Calculated properties

HSE06 gives trigonal Zn₆Se₅O in #157 (remark: doubtful: it includes the strain energy of another functional's geometry) an energy of mixing from ZnO and ZnSe in the P63mc structure of 55.41 meV/atom.